Calculated properties

We ran HLE17 on TiC (P-6m2) (on the lattice of MoC) (remark: doubtful) and found that its mean magnitude of the group velocity on the Fermi surface is 2.577 10⁵ m/s. We ran HSE on rhombohedral Sr2CoGe (R3m) (+2% uniaxial strain along [0001]) (remark: doubtful) and found that its mean magnitude of the group velocity on the Fermi surface is 3.744 10⁵ m/s. When L10 AuCu (P4/mmm) (+1.6% uniaxial strain along [110], other dimensions held) is calculated with TPSS (remark: doubtful), the mean magnitude of the group velocity on the Fermi surface is 9.501 10⁵ m/s. We ran HSEsol on RuPtRhAl (F-43m) (on the lattice of RuPtNiAl) and found that its mean magnitude of the group velocity on the Fermi surface is 2.932 10⁵ m/s. When tetragonal HfRu2Cu (P4/mmm) (at 12 GPa) is calculated with r²SCAN (remark: doubtful), the mean magnitude of the group velocity on the Fermi surface is 3.734 10⁵ m/s. When tetragonal ZrIr2Co (P4/mmm) (-1.2% biaxial strain in the (100) plane) is calculated with WC, the mean magnitude of the group velocity on the Fermi surface is 3.873 10⁵ m/s. We ran r²SCAN on CdSb2 (P-3m1) (remark: doubtful) and found that its mean magnitude of the group velocity on the Fermi surface is 8.116 10⁵ m/s. We ran GGA-PBEsol on B19 WIr (+2.4% uniaxial strain along [001]) (remark: doubtful) and found that its mean magnitude of the group velocity on the Fermi surface is 5.229 10⁵ m/s. We ran GGA-PBEsol on delta-TiH2 (Fm-3m) (+2% uniaxial strain along [110]) (remark: doubtful) and found that its mean magnitude of the group velocity on the Fermi surface is 2.273 10⁵ m/s. We ran LDA on Au2InSn (P4/mmm) (on the lattice of Au2AgSn) (remark: doubtful) and found that its mean magnitude of the group velocity on the Fermi surface is 8.907 10⁵ m/s. We ran r²SCAN+SOC on BaLa2Ir (R-3m) (-0.5% biaxial strain in the (0001) plane) (remark: doubtful) and found that its mean magnitude of the group velocity on the Fermi surface is 2.949 10⁵ m/s. We ran OFR2 on B2 IrAl (Pm-3m) (remark: doubtful) and found that its mean magnitude of the group velocity on the Fermi surface is 4.199 10⁵ m/s. We ran r²SCAN on tetragonal Sm2ZnSi (P4/mmm) and found that its mean magnitude of the group velocity on the Fermi surface is 1.305 10⁵ m/s, its spin polarization ratio near the Fermi energy is 76.99 % and its maximum atom-resolved spin moment is 5.630 μ_B. We ran r²SCAN on Nb2MoRu (P4/mmm) (remark: doubtful) and found that its mean magnitude of the group velocity on the Fermi surface is 4.163 10⁵ m/s. When tetragonal ordered InAs0.5P0.5 (P4/mmm) is calculated with r²SCAN (remark: doubtful), the mean magnitude of the group velocity on the Fermi surface is 6.347 10⁵ m/s. When cubic TaNi (Pm-3m) (on the lattice of TaCu) is calculated with r²SCAN (remark: doubtful), the mean magnitude of the group velocity on the Fermi surface is 3.622 10⁵ m/s.